DFT results

[DD-r2SCAN] monoclinic zirconia in P21/c, No. 14, substitutional platinum impurity at the zirconium site (PtZr), total spin moment of 2 μB in the +2 charge state and 1 μB in the +1 charge state (remark: the same atoms are lower as another defect; the carrier changes its orbital on the way; the host also self-traps holes; such barriers missed their lab check, and real ones can be far lower): nonradiative hole capture barrier in the Marcus approximation, charge state +1 before capture = 0.01 eV